With r2SCAN meta-GGA, we obtain for La4Ag3Au (space group Pmm2) a volume-specific absorption cross-section σ_abs/V of a small sphere in H₂O (400–700 nm) of 29 μm²/μm³ and a volume-specific absorption cross-section σ_abs/V of a small sphere in H₂O (700–1350 nm) of 5.5 μm²/μm³. With r2SCAN meta-GGA, we obtain for Li4AmAs2 (space group R-3m) a volume-specific absorption cross-section σ_abs/V of a small sphere in H₂O (400–700 nm) of 5.9 μm²/μm³ and a volume-specific absorption cross-section σ_abs/V of a small sphere in H₂O (700–1350 nm) of 5.6 μm²/μm³. Calculations on Ca2Cu3Ge2 (space group C2/m, #12) with r2SCAN meta-GGA yield a volume-specific absorption cross-section σ_abs/V of a small sphere in H₂O (400–700 nm) of 20 μm²/μm³ and a volume-specific absorption cross-section σ_abs/V of a small sphere in H₂O (700–1350 nm) of 5.4 μm²/μm³. Calculations on PdAg5Au6 (space group C2/m, #12) with r2SCAN meta-GGA yield a volume-specific absorption cross-section σ_abs/V of a small sphere in H₂O (400–700 nm) of 35 μm²/μm³ and a volume-specific absorption cross-section σ_abs/V of a small sphere in H₂O (700–1350 nm) of 1.8 μm²/μm³. With r2SCAN+rVV10, we obtain for MnH2Se2 (space group C2/m) a volume-specific absorption cross-section σ_abs/V of a small sphere in H₂O (400–700 nm) of 17 μm²/μm³ and a volume-specific absorption cross-section σ_abs/V of a small sphere in H₂O (700–1350 nm) of 4.1 μm²/μm³. With r2SCAN meta-GGA, we obtain for La2Au3Si (space group Fmmm, #69) a volume-specific absorption cross-section σ_abs/V of a small sphere in H₂O (400–700 nm) of 26 μm²/μm³ and a volume-specific absorption cross-section σ_abs/V of a small sphere in H₂O (700–1350 nm) of 6.1 μm²/μm³. With r2SCAN meta-GGA, we obtain for LaAu4Al (space group Cmmm, #65) a volume-specific absorption cross-section σ_abs/V of a small sphere in H₂O (400–700 nm) of 29 μm²/μm³ and a volume-specific absorption cross-section σ_abs/V of a small sphere in H₂O (700–1350 nm) of 4.3 μm²/μm³. Calculations on Ca3LaZn4 (space group P4/mmm, #123) with r2SCAN meta-GGA yield a volume-specific absorption cross-section σ_abs/V of a small sphere in H₂O (400–700 nm) of 29 μm²/μm³ and a volume-specific absorption cross-section σ_abs/V of a small sphere in H₂O (700–1350 nm) of 6.0 μm²/μm³. Calculations on Y3Rh4In4 (space group Immm, #71) with r2SCAN meta-GGA yield a volume-specific absorption cross-section σ_abs/V of a small sphere in H₂O (400–700 nm) of 18 μm²/μm³ and a volume-specific absorption cross-section σ_abs/V of a small sphere in H₂O (700–1350 nm) of 5.1 μm²/μm³. With r2SCAN meta-GGA, we obtain for V3Se4 (space group C2/m, #12) a volume-specific absorption cross-section σ_abs/V of a small sphere in H₂O (400–700 nm) of 10 μm²/μm³ and a volume-specific absorption cross-section σ_abs/V of a small sphere in H₂O (700–1350 nm) of 4.2 μm²/μm³. Calculations on NdNi2Al3 (space group P6/mmm) with r2SCAN meta-GGA yield a volume-specific absorption cross-section σ_abs/V of a small sphere in H₂O (400–700 nm) of 15 μm²/μm³ and a volume-specific absorption cross-section σ_abs/V of a small sphere in H₂O (700–1350 nm) of 8.6 μm²/μm³. Calculations on Sc6Rh2Ag (space group Immm, #71) with r2SCAN meta-GGA yield a volume-specific absorption cross-section σ_abs/V of a small sphere in H₂O (400–700 nm) of 19 μm²/μm³ and a volume-specific absorption cross-section σ_abs/V of a small sphere in H₂O (700–1350 nm) of 5.2 μm²/μm³.